Computed values

## MgH4ZnO4 (P2/m)
r2SCAN+D3(BJ) results
remark: doubtful: it includes the strain energy of another functional's geometry
formation energy: -1.61 eV/atom

## C40 VSi2 (P6422)
LDA results
remark: doubtful: it includes the strain energy of another functional's geometry
formation energy: -0.57 eV/atom
expt.: formation enthalpy -30 kcal/mol (298 K)

## Ti2Sn3Se10 (C2/m, no. 12)
PET-OMAD-S (machine-learned potential) results
remark: doubtful: it includes the strain energy of another functional's geometry
formation energy: -0.61 eV/atom

## Hf3S4Se2 (C2/m)
PET-MAD-S 1.6+D3(BJ) (machine-learned potential) results
formation energy: -1.78 eV/atom

## hexagonal FeGe (P6/mmm)
PBEsol results
formation energy: -0.20 eV/atom

## Ga3Al2InN6 (P31m, no. 157)
SevenNet-l3i5 (machine-learned potential) results
formation energy: -0.72 eV/atom

## PdTa2S3TeSe2, atomically thin sheet
MACE-MPA-0 (machine-learned potential) results
formation energy: -0.73 eV/atom

## hexagonal gallium(II) telluride (P63/mmc, no. 194)
LDA results
remark: doubtful: it includes the strain energy of another functional's geometry
formation energy: -0.30 eV/atom
expt.: GaTe (C2/m): formation enthalpy -78 kJ/mol (298 K, calorimetry)

## Sr4AlGa3Ge4 (P-6m2, no. 187)
PBEsol+D3(BJ) results
remark: doubtful: it includes the strain energy of another functional's geometry
formation energy: -0.57 eV/atom

## orthorhombic molybdenum nickel boride
PBEsol results
remark: doubtful: it includes the strain energy of another functional's geometry
formation energy: -0.58 eV/atom

## TiAg3 (Imm2, no. 44)
PBE results
formation energy: 0.15 eV/atom

## IrCuAl2 (P63mc, no. 186)
PET-OMat-S (machine-learned potential) results
formation energy: -0.53 eV/atom